We ran DFT (PBEsol) on A15 Nb3Sb and found that its a is 5.237 angstrom, its crystallographic density Dx is 9.261 g/cm3, its avg. NN distance rNN is 2.696 angstrom, its minimum first-shell distance around Nb is 2.618 angstrom and its maximum distance from Nb to its first-shell neighbors is 3.207 angstrom. Measurements on it find a = 5.264 Å (β-W) and a density of 8.83 g/cm³ (β-W). When alpha-Ti (P63/mmc) is calculated with DFT (PBEsol), the a is 2.902 angstrom, the unit-cell parameter c is 4.585 angstrom, the crystallographic density Dx is 4.753 g/cm3, the avg. NN distance rNN is 2.840 angstrom, the minimum first-shell distance around Ti is 2.840 angstrom and the maximum distance from Ti to its first-shell neighbors is 2.902 angstrom. In experiments on it, a = 2.95, c = 4.684 Å (hcp, 298 K, average of several determinations) and the density is 4.506 g/cm³ (hcp, 298 K).